DFT results

Q: What does r2SCAN give for Tb2Co2I (P63/mmc)?
A: The modulus of the iodine nuclear quadrupole coupling e²Qq/h is 230 MHz and the highest I NQR frequency is 68.9 MHz.

Q: What does r2SCAN give for TaIrPd (Cmcm)?
A: The modulus of the palladium nuclear quadrupole coupling e²Qq/h is 118 MHz and the highest Pd NQR frequency is 32.5 MHz.

Task: estimate the r2SCAN+rVV10 result for NaHgReO4 (Cmcm).
Answer: modulus of the rhenium nuclear quadrupole coupling e²Qq/h 352 MHz and highest Re NQR frequency 95.3 MHz

Task: estimate the r2SCAN+U result for sodium cobalt phosphate (P21/c).
Answer: modulus of the cobalt nuclear quadrupole coupling e²Qq/h 8.29 MHz, highest Co NQR frequency 1.76 MHz, P-site Vzz 0.61 ×10²¹ V/m² and EFG asymmetry (P) 0.27

Q: What does r2SCAN give for Gd3CuSiS7 (P63)?
A: The modulus of the copper nuclear quadrupole coupling e²Qq/h is 46.6 MHz, the highest Cu NQR frequency is 23.3 MHz, the Si-site Vzz is -0.92 ×10²¹ V/m² and the EFG asymmetry (Si) is 0.00.

Q: What does r2SCAN give for La2Pd4In5 (Fmmm)?
A: The modulus of the palladium nuclear quadrupole coupling e²Qq/h is 57.4 MHz and the highest Pd NQR frequency is 16.7 MHz.

Q: What does r2SCAN give for Sc2NiCuC (P4/mmm)?
A: The modulus of the nickel nuclear quadrupole coupling e²Qq/h is 24.0 MHz, the highest Ni NQR frequency is 12.0 MHz, the Cu-site Vzz is -0.83 ×10²¹ V/m², the EFG asymmetry (Cu) is 0.00, the modulus of the copper nuclear quadrupole coupling e²Qq/h is 4.44 MHz and the highest Cu NQR frequency is 2.22 MHz.

Task: estimate the r2SCAN result for K2GeO3 (Cmc21).
Answer: modulus of the germanium nuclear quadrupole coupling e²Qq/h 56.8 MHz and highest Ge NQR frequency 9.14 MHz

Task: estimate the r2SCAN result for Ca2VO4Br (Pbcm).
Answer: modulus of the bromine nuclear quadrupole coupling e²Qq/h 49.0 MHz and highest Br NQR frequency 27.7 MHz

Q: What does r2SCAN give for KNaLaTaO5 (P4/nmm)?
A: The modulus of the sodium nuclear quadrupole coupling e²Qq/h is 1.53 MHz, the highest Na NQR frequency is 0.765 MHz, the La-site Vzz is 0.65 ×10²¹ V/m², the EFG asymmetry (La) is 0.00, the modulus of the lanthanum nuclear quadrupole coupling e²Qq/h is 3.25 MHz and the highest La NQR frequency is 0.697 MHz.

Q: What does r2SCAN give for SrBi(BO3)2 (C2/c)?
A: The modulus of the bismuth nuclear quadrupole coupling e²Qq/h is 40.1 MHz, the highest Bi NQR frequency is 6.21 MHz, the B-site Vzz is 3.08 ×10²¹ V/m², the EFG asymmetry (B) is 0.19, the modulus of the boron nuclear quadrupole coupling e²Qq/h is 3.03 MHz and the highest B NQR frequency is 1.52 MHz.

Q: What does r2SCAN give for LaRuC2 (Amm2)?
A: The modulus of the ruthenium nuclear quadrupole coupling e²Qq/h is 151 MHz, the highest Ru NQR frequency is 40.7 MHz, the C-site Vzz is -2.77 ×10²¹ V/m² and the EFG asymmetry (C) is 0.80.